First-principles data

Cs2CuTaSe4 in Fddd
functional: r2SCAN+rVV10
compression modulus: 20 GPa

Li<sub>59</sub>AuNb<sub>12</sub>O<sub>60</sub> in #10
functional: HSE06 hybrid DFT
theoretical energy gap including spin-orbit interaction: 3.19 eV